First-principles data

According to r2SCAN, the recoil ejection of MoH from the surface of clean Mo(110) surface after addition of 3.6 H/nm² (kick along the outward normal to the group MoH as a whole with ligands that it shared with its neighbours, which has 10 Mo-Mo and 2 H-Mo bonds to the surface and whose Mo lies 1.07 Å below the highest atom, 0.84 nm² cell at 0 K) has a mean molybdenum-molybdenum bond length to the surface before the kick of 2.86 Å, an average H-Mo bond length to the surface before the kick of 1.98 Å, an intragroup Mo-H bond length before the kick of 2.02 Å, a total Bader charge of the group before recoil of -0.37 e, a q_Bader of the kicked Mo (before the kick) of 0.08 e and a mean Bader charge on the bonded Mo neighbors before the kick of 0.05 e. At the HSE06 level, a Ti(Hf)-V(O) pair in ferroelectric orthorhombic hafnia (charge -2, spin 1, on the O site with 4 Hf at a mean 2.18 Å, about C1 symmetry, nucleus: O with 3 Hf at 2.03 to 2.13 Å, 3.18 Å from the atom with the most spin) (remark: the electron may be partly the host's own) shows a l = 1 component of the spin population in the atom's PAW sphere of 0.007 electrons. According to r2SCAN ΔSCF on r2SCAN+rVV10 geometries, a surface Cu atom (bonded to 9 Cu, and to C of the adsorbate; level with the adsorbate-free surface's top heavy atom; one of 3 alike) beside the adsorbed product of the step NMe2* → NMe* + CH3* (earlier: NMe2 is adsorbed alone) on bare Cu(111) (coverage 1.14 per nm²) (remark: its lab check passed, but had no case like this; the product may have lower forms) has a Cu 2p3/2 core-level binding energy (CLBE, Fermi-level reference, aligned to one measured peak) of 932.64 eV, a Cu 2p3/2 binding energy shift relative to the substrate peak of -0.16 eV, a ΔBE_initial(Cu 2p3/2) vs. substrate peak of -0.19 eV and a final-state component of the Cu 2p3/2 CLS (referenced to the substrate line) of 0.03 eV. At the HSE06 level, a Zr(Si)-Hᵢ pair in α-quartz silica [P3₂21, #154] (spin magnetic moments of 1 and 0 μB in charge states 0 and -1, respectively, metastable in charge state 0) (remark: one charge is never the lowest (negative U); such values missed their lab check) shows a lattice relaxation energy in charge state 0, starting from the relaxed structure of charge state -1 of 2.11 eV and a lattice relaxation energy in charge state -1, starting from the relaxed structure of charge state 0 of 3.13 eV. According to r2SCAN, Zr(W) in W (tungsten) [Pm-3n, #223] (lowest-energy inequivalent site) (remark: not checked against measurements) has a solution energy of Zr relative to bulk Zr of 0.41 eV. According to RPBE, Sb diffusion in bulk hcp Ru (remark: the same calculation in r2SCAN missed its lab check) has an Em(Sb_Ru–V_Ru) of 2.37 eV. According to r2SCAN, a Ga atom (bonded to 5 O at 1.88 to 2.02 Å) in Ga₂O₃ in the amorphous state (quenched, defect-free, sample ID 5) (remark: such values missed their lab check; a learned potential made the glass) has a C_Q (e²qQ/h) of ⁷¹Ga of 9.9 MHz and an asymmetry parameter η of the electric field gradient tensor of 0.74. According to rev-vdW-DF2 with HSE06 band edges, Fe(Y) in rhombohedral yttrium oxyfluoride [R-3m, #166] (using elemental reference phases for the atomic chemical potentials) (remark: not checked against measurements) has a formation energy for EF in the middle of the band gap of 7.13 eV and a preferred defect charge q with the electron chemical potential at mid-gap of 0.00 e. At the HSE06 on r2SCAN+rVV10 geometries level, layered hexagonal phase of AlN containing beryllium at 16.7% and zirconium at 16.7% of the cation sites, constrained to stay flat (fully relaxed Al₃₂Be₈Zr₈N₄₈ supercell, one special quasi-random structure) (remark: not checked against measurements) shows an E_VBM − E_VBM(wurtzite), aligned at the anions of 1.17 eV and a CBO with respect to the wurtzite phase (anion-aligned, positive if higher than in wurtzite) of -0.64 eV. At the HSE06 level, Ga on Ge's site next to a vacancy of Ge in diamond-cubic Ge [Fd-3m] (at the measured lattice, charge -2, spin 1/2, about Cs symmetry, nucleus: Ge with 4 Ge at 2.45 to 2.52 Å, 2.52 Å from the atom with the most spin, mean of 2 alike) (remark: probably depends on the cell's size; sensitive to the k-mesh; rough, as it's sensitive to the k-mesh; the isotropic part lacks core polarization) shows a germanium-73 hyperfine tensor eigenvalue closest to zero of -16.0 MHz, a ⁷³Ge principal hyperfine coupling constant of intermediate magnitude of -16.6 MHz and a principal ⁷³Ge HFCC of greatest magnitude of -26.6 MHz. According to r2SCAN+rVV10//rev-vdW-DF2, the reaction Ni(tmeda)Cl2(g) + 3/2 [Al(N(CH3)2)3]2(g) → NiAl(s) + 2 Al(N(CH3)2)2Cl(g) + tmeda(g) + 5 CH3NCH2(g) + 5/2 H2(g) (tmeda: tetramethylethylenediamine) (remark: this method missed its lab check, putting depositions too far uphill) has a ΔE_rxn (electronic) of 8.81 eV, a ΔG at 200 °C with each gas at 1 bar of 1.31 eV, a ΔG at 300 °C with each gas at 1 bar of -0.03 eV and a ΔG at 400 °C with each gas at 1 bar of -1.37 eV. According to HSE06, a Ca(Al)-Hᵢ pair in AlN (aluminum nitride) (charge +1, spin 1/2, about C1 symmetry, nucleus: Al with 4 N at 1.85 to 1.94 Å, 1.94 Å from the atom with the most spin) has a ²⁷Al CQ of 9.42 MHz, a ηQ of 0.43, a Voronoi spin population of the atom of -0.001 electrons, a s-orbital spin population in the atom's PAW sphere of -0.003 electrons, a l = 1 component of the spin population in the atom's PAW sphere of -0.005 electrons and a d-orbital spin population in the atom's PAW sphere of 0.003 electrons. According to r2SCAN, Cr on Si's site at the threading edge (a-type) dislocation in SiC [P63mc] (4H polytype, Burgers vector 1/3⟨11-20⟩, line along [0001], glide plane (1-100), lowest core structure found, one defect per 10.1 Å of line) (remark: this method missed its lab check in Si; may not be converged with the cell's size; a better reconstructed core would probably bind less) has a dislocation binding energy for a Fermi level 0.69 eV above the valence band maximum, positive if attractive of 2.10 eV and a dislocation binding energy for a Fermi level 1.38 eV above the valence band maximum, positive if attractive of 2.35 eV. According to HSE06-D3(BJ)//r2SCAN+rVV10, the etch step (*N)2SiF2 + HF(g) → (*N)SiF3 + *NH (HF breaking the Si-N back bond; once the site has reacted with 1 HF; the site also has a dative bond to *NH2) on β-Si₃N₄(0001) with a NH₂ coverage of 6.0 nm⁻² and a NH coverage of 6.0 nm⁻² (cell area 1.50 nm²) (remark: r2SCAN+rVV10 missed its lab check on barriers; a higher saddle may lie on the way) has an intrinsic activation energy (relative to the adsorbed reactant) of 1.29 eV, an ETS − E_separated reactants of 0.46 eV and a reverse barrier of 1.26 eV. At the RPBE ΔSCF on r2SCAN+rVV10 geometries level, a C atom (in C6H5CoO; bonded to H, 2 C and Co; one of 5 alike) of the adsorbed product of the step CoCp(CO)2 → Co(C5H5)(CO)* + CO* on bare Pt(111) (coverage 0.94 per nm²) (remark: not checked against measurements; not fully relaxed in its magnetic state; the product may have lower forms) shows a core-level C 1s binding-energy shift (relative to C bonded to H, 2 C and Co in gaseous CoCp(CO)2, after adding the adsorbate-free surface's work function) of -1.19 eV. At the r2SCAN molecular dynamics level, one impact of a neutral 25 eV Ar atom on Si(100)-(2×1), with one H on each dimer atom, after adding 5.1 HF per nm² (normally incident, aim offset 0.1 Å from the highest Si atom, line passing H (1.0 Å above the top) at 1.17 Å and H (0.5 Å above the top) at 1.29 Å, slab 0 K, depth origin at the host's highest atom, increasing downward, negative above) (remark: one trajectory, not a mean) shows a ΔE_pot(t = 1.2 fs) of 0.01 eV, a ΔE_pot(t = 7.1 fs) of 0.21 eV, a ΔE_pot(t = 13.1 fs) of 1.39 eV, a ΔE_pot(t = 19.1 fs) of 4.31 eV, a ΔE_pot(t = 25.9 fs) of 11.88 eV and a ΔE_pot(t = 27.2 fs) of 11.67 eV. At the r2SCAN level, a (211)-oriented surface of CaO (quicklime) [Fm-3m, #225] (O atom 2.40 Å beneath the outermost atom of a relaxed 1×1 slab, Ca–O-terminated on both sides, thickness 15.6 Å, interlayer spacing 0.98 Å at the cleavage plane) shows an atomic displacement along the outward surface normal from the bulk-truncated position of -0.01 Å, a lateral displacement relative to the bulk-terminated position of 0.10 Å, a net Bader charge of -1.52 e and a minimum O-Ca distance of 2.317 Å. According to rev-vdW-DF2, an interstitial boron impurity just beneath the (110) face of niobium (1.6 B atoms/nm², lowest-energy site within 2.15 Å below the surface) (remark: this method missed its lab check on pure metals) has a B absorption energy E_abs referenced to gas-phase BH₃ − 3/2 H₂ (negative values are exothermic) of -1.14 eV and an E − E(B on surface) of -0.31 eV. According to harmonic transition-state theory on RPBE//rev-vdW-DF2, conversion of the ring species cyclo[C(CHCH₂)CHCHCHCH]* to cyclo[C(CHCH)CHCHCHCH]* with release of H* onto Rh(100) has a log10(k1/s⁻¹), forward step, T = 200 °C of 7.4, a log10(k1/s⁻¹), forward step, T = 300 °C of 8.4, a log10(k1/s⁻¹), forward step, T = 400 °C of 9.0 and a log10 of the site-normalized backward rate constant in s⁻¹ at unit coverages, 300 °C of 8.5. According to ωB97M-V/C-PCM//B3LYP-D4, the aqueous cleavage of the Mo-O bond of MoO2(OH)-OMoO2OH (a cluster model of MoO3) by OH⁻ (4 further explicit waters, etchant at 1 mol/L, hydrolysis) (remark: this method missed its lab check; includes the metal's uptake of water; the metal may hold too few waters; forms with a further bridge, which can be much lower, were left out) has a Gibbs energy change ΔG for forming the prereaction complex from the separated reactants at 25 °C of -111.5 kJ mol⁻¹, a free energy barrier to Mo–O bond breaking measured from the isolated reactants at 25 °C of -88.7 kJ mol⁻¹ and a relative Gibbs energy of the post-reaction complex (25 °C, separated reactants as zero) of -93.8 kJ mol⁻¹. According to HSE06-D3(BJ)//r2SCAN+rVV10, the reaction Hf* + 4 F* + 2 PMe3(g) → Hf vacancy + HfF4(PMe3)2(g) at a top Hf atom (originally bonded to 6 F) on HfOF₂ (amorphous) (cell area 1.39 nm²) (remark: not checked against measurements; one site of one small amorphous model) has a ΔE_rxn per atom removed (overall reaction) of 0.81 eV. At the r2SCAN level, Br diffusing interstitially in ZnO (zinc oxide) (path: the lowest for long-range travel, charge -1) (remark: a rival form or path lies close; it may have changed its form; not checked against measurements) shows an activation energy for migration under -2% biaxial strain in the (001) plane of 0.861 eV. According to r2SCAN, an O atom (bonded to 3 Ga at 1.89 to 1.92 Å) in amorphous Ga-Zn oxide (Ga:Zn = 5:1) (defect-free, quenched sample 8) (remark: such values missed their lab check; a learned potential made the glass) has an electric quadrupole coupling constant C_Q of the O-17 nucleus of 5.82 MHz and an asymmetry parameter η of the electric field gradient tensor of 0.05. According to r2SCAN+rVV10, the reaction C=C + HCl → C(Cl)-CH of one molecule with one C=C bond in hydrogenated amorphous carbon (a-C:H) with 36% H (modelled as C96H54) (at one 1.36 Å bond picked as typical, with the attacked C bonded to 3 C, and the double bond's other C to 3 C at angles of 117° and 117° to the bond, with the molecule beside it, before it reacts) (remark: the glass is a bond-switching model; the molecule is no longer intact at the start) has a distance from the attacked C to the double bond's other C of 1.44 Å, a C···Cl separation of the attacked centre and the guest molecule's Cl of 3.85 Å, a Cl–H distance (Cl from the molecule, H the transferred atom) of 1.81 Å and a distance from the double bond's other C to the transferred H of 1.18 Å.